Computed values

[r²SCAN] InSiS₃, neutral Si_{In} center in a sheet, 30-atom cell (remark: doubtful): EA = 4.67 eV
[GGA-PBEsol] ZrP2O7 [Pnnm], (001) surface, 8.2 Å film: EA = 5.36 eV
[HSE] H₂MnOCl₂ [Pnma, orthorhombic], (100)-oriented surface, 4.4 Å film: EA = 2.24 eV
[GGA-PBEsol] KYO₂ [P6₃/mmc, hexagonal], (112̄0)-oriented surface, 5.1 Å film: EA = 1.26 eV